Fe3Pd3Pt2Ni2 (space group #6); WC; magnetic moment per atom 1.2 Bohr magnetons per atom
zinc blende GaN (space group #216), -2.4% uniaxial strain along [110]; DFT (LDA); average electronic part of the relative permittivity 5.887; polarization-averaged long-wavelength refractive index 2.426; vs measured: unstrained GaN (zinc blende, F-43m): electronic permittivity = 5.35 (single crystal, 300 K); unstrained GaN (zincblende, F-43m): refractive index = 2.5 (at 413 nm)
ordered CsHgBrI1.5Cl0.5 (space group #6); hybrid DFT (HSE06) (remark: doubtful: it relaxed to a cell whose proportions differ from the given one's by over 8%); atomic volume 49 A^3/atom
Nb2Co4AlGa (space group I-4m2); OFR2 (remark: doubtful: it includes the strain energy of another functional's geometry); relative energy taking the P4/mmm atomic ordering with 100% unlike-species pairs as zero 164.0 meV/atom
La2CrAlO6 (space group P4/mmm); DFT-PBEsol (remark: not the ground state); lowest Γ-point phonon frequency excluding acoustic modes (imaginary reported as negative) -117.9 1/cm
CoIr6Al (space group P4/mmm); SOGGA; N(E) within ~0.4 eV of EF 0.817 states/eV per atom
HfZrIr6B (space group #216), +3% biaxial strain in the (001) plane; DFT-PBEsol; N(E) within ~0.2 eV of EF 0.410 states/eV per atom; strain energy per atom 38.12 meV/atom; mean biaxial stress (tension positive) 13.56 GPa
NiIrCu6 (space group #123), +1% biaxial strain in the (001) plane; DFT (r2SCAN); atomic volume 12 A^3/atom